* Al3GaMg2O8 (space group R3m), P_O center (next to 3 Al and 1 Mg), 1 in 32: PBEsol calculated electronic gap between occupied and empty levels 0.000 eV
* BaScTe3 (space group C2/m), (001) surface, 8.1 Å film: HSE06 calculated minimum direct band gap 1.083 eV